* La6PdZn2 [P-62m]: DFT (r2SCAN) μ_0M_s 0.005 T, degree of spin polarisation at the Fermi energy -1 %
* Na10YbSn12 [I-43m, #217]: DFT (r2SCAN) Yb 5d orbital occupancy per atom 1.8, mean energy of the filled ytterbium 5d states measured from the valence band edge -3.88 eV, Yb 4f orbital occupancy per atom 13.8, mean energy of the filled ytterbium 4f states measured from the valence band edge -0.03 eV, Sn 5s orbital occupancy per atom 1.5, mean energy of the filled tin 5s states measured from the valence band edge -6.86 eV
* SiPN3 [P21, #4]: DFT (r2SCAN) Bader partial charge averaged over Si sites 3.22 e, Bader partial charge averaged over P sites 3.64 e, Bader partial charge averaged over N sites -2.29 e
* BaTa2O6 [Pbam, #55]: r2SCAN shifted to the HSE06 gap direct-transition absorption onset at α = 1 × 10⁴ cm⁻¹ 5.18 eV, calculated absorption edge offset above Eg 0.71 eV, direct-transition absorption onset at α = 10 × 10⁴ cm⁻¹ 5.32 eV, α at 589 nm (direct transitions only) 0.00 per μm, ideal solar cell efficiency for a 0.5 μm thick absorber with direct absorption only 0.0 %
* AgBi2SbS5 [Cmc21]: r2SCAN+rVV10 hydrostatic pressure coefficient of the energy gap -27.3 meV/GPa, calculated slope of Eg versus the natural logarithm of volume 1.02 eV, calculated derivative of the smallest direct gap with respect to ln V 0.77 eV, bulk modulus B 37.2 GPa
* MgScAlO4 [Imma, #74]: DFT (r2SCAN) Sc 3d orbital occupancy per atom 1.2, mean energy of the filled scandium 3d states measured from the valence band edge -2.64 eV, Al 3p orbital occupancy per atom 0.7, mean energy of the filled aluminum 3p states measured from the valence band edge -3.16 eV, O 2p orbital occupancy per atom 5.2, mean energy of the filled oxygen 2p states measured from the valence band edge -1.99 eV
* Sr2ZnSbO6 [R-3]: DFT (r2SCAN) magnetic moment on the zinc atom 0.09 Bohr magnetons, magnetic moment on the oxygen atom 0.15 Bohr magnetons
* CsCeCdSe3 [Cmcm, #63]: r2SCAN+rVV10 ΔEf -1.61 eV/atom
* LaCu3S3 [P-31m, #162]: r2SCAN shifted to the HSE06 gap n∞ 2.84, high-frequency dielectric constant 8.08, index of refraction at 589 nm 3.24, birefringence Δn at long wavelengths 0.160, birefringence at 589 nm 0.284, direct-transition absorption onset at α = 1 × 10⁴ cm⁻¹ 2.55 eV
* Ti5NbFe4 [P4/mmm, #123]: DFT (r2SCAN) Bader partial charge averaged over Ti sites 1.22 e, Bader partial charge averaged over Nb sites -0.60 e, Bader partial charge averaged over Fe sites -1.38 e
* C9H18Cl4N3O2P3 [P-1, #2]: r2SCAN+rVV10 effective mass of holes at 3° to the a-axis 10 m_e, mh* (12° from b*) 33 m_e
* Cs2MnNp2Se6 [C2/m, #12]: r2SCAN+rVV10 average volume per atom 33.4 A^3/atom
* CoAl3 [C2/m, #12]: DFT (r2SCAN) ε2 at 0.5 eV excluding the intraband (Drude) term 33, ε2 at 0.75 eV excluding the intraband (Drude) term 25, ε2 at 1 eV excluding the intraband (Drude) term 20, ε2 at 1.25 eV excluding the intraband (Drude) term 16, ε2 at 1.5 eV excluding the intraband (Drude) term 14, ε2 at 2 eV excluding the intraband (Drude) term 20
* Lu2Se3 [Fddd, #70]: r2SCAN+rVV10 average volume per atom 26.5 A^3/atom
* TiOI [Pmmn, #59]: r2SCAN+U+rVV10 electron m* (∥ b) 0.58 m_e, electron effective mass along a 1.8 m_e
* TaCl4F [I-4, #82]: r2SCAN+rVV10 effective hole mass parallel to the ab plane 31 m_e, effective mass of holes in the c direction 37 m_e
* Rb3Tb2HoTe6 [C2/m, #12]: r2SCAN+rVV10 electron effective mass along a 0.41 m_e, electron m* (∥ b) 0.41 m_e, me* (⊥ ab) 0.71 m_e
* Sr2IrCuAl4 [Amm2]: DFT (r2SCAN) (ρλ)_max (worst transport axis) 25.1 ×10⁻¹⁶ Ω m²
* Ga2S3 [P6122]: r2SCAN shifted to the HSE06 gap RI at 589 nm (polarization ⊥ c) 2.50, refractive index n in the crystallographic c direction at λ = 589 nm 2.37
* FeGeAsO [P4/nmm]: r2SCAN+rVV10 Drude plasma energy ħΩ_p 4.28 eV, root-mean-square Fermi velocity 7.07 ×10⁵ m/s, product of resistivity and mean free path 23.8 ×10⁻¹⁶ Ω m², plasma frequency along the direction where it is lowest 0.46 eV, largest principal plasma frequency 5.23 eV, ρλ along the most favorable axis 16.0 ×10⁻¹⁶ Ω m²
* NaYbP2O7 [P21/c, #14]: DFT (r2SCAN) electron effective mass for density of states calculations 25 m_e, NC (300 K) 3.2e+21 cm^-3, gap to the next-higher conduction band in the same spin channel 0.00 eV, opposite-spin CB edge relative to the overall CB minimum 4.77 eV, effective hole mass 34 m_e, density-of-states mass md* for holes 15 m_e
* Sc3Zr3TiN8 [R-3m, #166]: DFT (r2SCAN) unscreened Drude plasma energy 3.71 eV, lowest-energy plasmon 1.19 eV, transparency window width above the plasmon energy 0.08 eV, solar absorptance of an opaque sample 66 %, fraction of daylight transmitted by a 10-nm-thick film 69 %, spectral extent of optical hyperbolicity 0.00 eV
* Fe3NiAl4 [P2/m, #10]: DFT (r2SCAN) Drude plasma energy ħΩ_p 2.32 eV, root-mean-square Fermi velocity 2.54 ×10⁵ m/s, product of resistivity and mean free path 25.4 ×10⁻¹⁶ Ω m², plasma frequency along the direction where it is lowest 2.15 eV, largest principal plasma frequency 2.62 eV, ρλ along the most favorable axis 20.7 ×10⁻¹⁶ Ω m²
* MnTiO4 [I-4m2, #119]: r2SCAN+U C11 408 GPa, C12 106 GPa, C13 123 GPa, C33 249 GPa, C44 56.5 GPa, C66 64.7 GPa